PBE predicts that the (110) orthorhombic NbPt$_{2}$Al$_{3}$ surface (space group Pmc2$_{1}$) (7.4 Å slab) has a mean density of states in a window of roughly ±0.2 eV centred on E$_{F}$ of 0.526 states/eV per atom.
PBEsol predicts that orthorhombic iron tetraboride (space group Pnnm) has a mean density of states in a window of roughly ±0.2 eV centred on E$_{F}$ of 0.310 states/eV per atom.
LDA predicts that the (0001) hexagonal La$_{3}$Sc surface (space group P6$_{3}$/mmc) (11.3 Å slab) has a mean density of states in a window of roughly ±0.2 eV centred on E$_{F}$ of 1.762 states/eV per atom.
optB88-vdW gives the (100) FeB-type hafnium monosilicide surface (10.4 Å slab) a mean density of states in a window of roughly ±0.2 eV centred on E$_{F}$ of 0.533 states/eV per atom.
PBE predicts that ThCr2Si2-type LaPd$_{2}$As$_{2}$ has a mean density of states in a window of roughly ±0.2 eV centred on E$_{F}$ of 0.338 states/eV per atom.
r²SCAN gives the (11$\bar{2}$0) rhombohedral InAl$_{2}$BSb$_{4}$ surface (space group R3m) (6.3 Å slab) (remark: doubtful) a mean density of states in a window of roughly ±0.2 eV centred on E$_{F}$ of 0.146 states/eV per atom.
PBEsol predicts that the (001) orthorhombic SrNiO$_{2}$ surface (space group Cmcm) (3.7 Å slab) has a mean density of states in a window of roughly ±0.2 eV centred on E$_{F}$ of 0.748 states/eV per atom, a spin polarisation of the electronic states near the Fermi level of -95.17 % and a maximum atom-resolved spin moment of 0.660 μ_B.
WC gives the (110) monoclinic TiTaSi$_{4}$ surface (space group C2/m) (6.9 Å slab) a mean density of states in a window of roughly ±0.2 eV centred on E$_{F}$ of 0.617 states/eV per atom.
r²SCAN predicts that the (100) orthorhombic WGeSi surface (space group Cmmm) (9.3 Å slab) has a mean density of states in a window of roughly ±0.2 eV centred on E$_{F}$ of 0.509 states/eV per atom.
PBEsol predicts that the (010) orthorhombic RhWO$_{2}$S$_{2}$ surface (space group Cmmm) (12.0 Å slab) has a mean density of states in a window of roughly ±0.2 eV centred on E$_{F}$ of 0.655 states/eV per atom.
LDA gives the (0001) hexagonal niobium disilicide surface (8.8 Å slab) a mean density of states in a window of roughly ±0.2 eV centred on E$_{F}$ of 0.771 states/eV per atom.
PBE+D3(BJ) gives rhombohedral ordered Sn$_{0.25}$Ge$_{0.75}$ (space group R3m) a mean density of states in a window of roughly ±0.2 eV centred on E$_{F}$ of 0.055 states/eV per atom.
PBEsol gives the (11-20) surface of WAlN2 (space group P3m1) (7.4 Å film) a mean density of states in a window of roughly ±0.2 eV centred on E$_{F}$ of 0.178 states/eV per atom.
PBEsol gives the (10-10) surface of NaLi6Sc (space group R-3m) (4.3 Å film) a mean density of states in a window of roughly ±0.2 eV centred on E$_{F}$ of 0.926 states/eV per atom.
LDA predicts that the (100) tetragonal Co$_{2}$Sb surface (space group P4/nmm) (9.3 Å slab) has a mean density of states in a window of roughly ±0.2 eV centred on E$_{F}$ of 1.429 states/eV per atom, a spin polarisation of the electronic states near the Fermi level of -43.93 % and a maximum atom-resolved spin moment of 1.480 μ_B.
PBE predicts that Ta3Mo3N4 (space group P4mm) has a mean density of states in a window of roughly ±0.2 eV centred on E$_{F}$ of 0.335 states/eV per atom.
PBEsol gives the (100) surface of MnFeCo (space group I4mm) (5.6 Å film) (remark: doubtful) a mean density of states in a window of roughly ±0.2 eV centred on E$_{F}$ of 1.210 states/eV per atom and a maximum atom-resolved spin moment of 3.679 μ_B.
r2SCAN+D3(BJ) gives the (010) orthorhombic LiTi$_{2}$O$_{4}$ surface (space group Imm2) (10.0 Å slab) (remark: doubtful) a mean density of states in a window of roughly ±0.2 eV centred on E$_{F}$ of 0.100 states/eV per atom.
PBEsol gives the (100) surface of HfTiSi2 (space group Pmn21) (3.7 Å film) a mean density of states in a window of roughly ±0.2 eV centred on E$_{F}$ of 0.725 states/eV per atom.
r²SCAN gives the (010) orthorhombic CoNiAs$_{2}$ surface (space group Pnnm) (12.5 Å slab) a mean density of states in a window of roughly ±0.2 eV centred on E$_{F}$ of 0.573 states/eV per atom.
PBE predicts that cubic LaIn$_{3}$ (space group Pm$\bar{3}$m) has a mean density of states in a window of roughly ±0.2 eV centred on E$_{F}$ of 0.528 states/eV per atom.
PBE+D3(BJ) predicts that a film, in (11$\bar{2}$0) orientation, of AgAl (slab thickness of about 9 Å) (remark: doubtful) has a mean density of states in a window of roughly ±0.2 eV centred on E$_{F}$ of 0.436 states/eV per atom.
PW91 predicts that the (110) tetragonal Mn$_{2}$NiAg surface (space group P4/mmm) (8.1 Å slab) (remark: doubtful) has a mean density of states in a window of roughly ±0.2 eV centred on E$_{F}$ of 0.450 states/eV per atom and a spin polarisation of the electronic states near the Fermi level of -35.73 %.
r²SCAN predicts that the (110) surface of OsRuB4 (space group Pmm2) (4.9 Å film) has a mean density of states in a window of roughly ±0.2 eV centred on E$_{F}$ of 0.377 states/eV per atom.
PBEsol gives the (100) orthorhombic TiMoSi$_{2}$ surface (space group Pmn2$_{1}$) (7.9 Å slab) a mean density of states in a window of roughly ±0.2 eV centred on E$_{F}$ of 0.730 states/eV per atom.
PBE gives the (100) orthorhombic Ni$_{2}$GaSb surface (space group Pmn2$_{1}$) (7.3 Å slab) a mean density of states in a window of roughly ±0.2 eV centred on E$_{F}$ of 0.755 states/eV per atom.
PBEsol gives the (010) orthorhombic ordered Zr$_{0.5}$Ti$_{0.5}$Si$_{2}$ surface (space group Pmmn) (7.2 Å slab) a mean density of states in a window of roughly ±0.2 eV centred on E$_{F}$ of 0.358 states/eV per atom.
PBE+D3(BJ) gives NbSSe (space group P63mc) a mean density of states in a window of roughly ±0.2 eV centred on E$_{F}$ of 0.905 states/eV per atom.
PW91 predicts that the (11-20) surface of NbGeCSi (space group P3m1) (7.3 Å film) (remark: doubtful) has a mean density of states in a window of roughly ±0.2 eV centred on E$_{F}$ of 0.352 states/eV per atom.
LDA predicts that the (100) tetragonal PtPdSi surface (space group I$\bar{4}$m2) (10.1 Å slab) has a mean density of states in a window of roughly ±0.2 eV centred on E$_{F}$ of 0.350 states/eV per atom.
LDA gives the (110) L10 NiCu surface (13.8 Å slab) (remark: doubtful) a mean density of states in a window of roughly ±0.2 eV centred on E$_{F}$ of 1.253 states/eV per atom.
PBE gives orthorhombic TaVN$_{2}$ (space group Imm2) (remark: doubtful) a mean density of states in a window of roughly ±0.2 eV centred on E$_{F}$ of 0.089 states/eV per atom.